ordered KTa$_{0.5}$Nb$_{0.5}$S$_3$ (space group Pm, no. 6)
functional: DFT-PBEsol
remark: doubtful: the gap is so narrow that the bands may be inverted
mean electron effective mass: 0.40 m_e

Zr2AlN (space group P63/mmc), neutral Al vacancy, 32-atom cell, from the pure elements
functional: DFT-r2SCAN
remark: doubtful: it includes the strain energy of another functional's geometry
formation energy: 3.09 eV

TiMo$_3$C$_2$N$_2$ (space group P$\bar{3}$m1, no. 164)
functional: DFT-r2SCAN
density of states within about 0.2 eV of the Fermi level: 0.311 states/eV per atom

ordered Sn$_{0.375}$Si$_{0.625}$ (space group I$\bar{4}$2m, no. 121)
functional: vdW-DF-cx
remark: doubtful: the cell and its end members may not have kept one structure
energy of mixing from Sn and Si in the I41/amd structure: 173.8 meV/atom